amorphous-phase InGaZnO₄, In atom (bonded to 5 O at 2.08 to 2.31 Å), melt-quench model no. 1, without defects by HSE06 on r2SCAN geometries (remark: such values missed their lab check, which had only other elements; a learned potential made the glass) => quadrupole coupling C_Q of ¹¹⁵In -276 MHz